Calculated properties

Formula	Space group	Functional	σ_abs at the first N K-edge XAS peak (BSE) [Mb]
(NO2)BF4	R3m	the Bethe-Salpeter equation for an X-ray absorption spectrum (on r2SCAN's bands)	15.59
(HF)4(NF3)	P1	the Bethe-Salpeter equation for an X-ray absorption spectrum (on r2SCAN's bands)	25.602
(NO)(BF4)	Cm	the Bethe-Salpeter equation for an X-ray absorption spectrum (on r2SCAN's bands)	16.527
orthorhombic F4HN	Cmc2_1	the Bethe-Salpeter equation for an X-ray absorption spectrum (on r2SCAN's bands)	24.9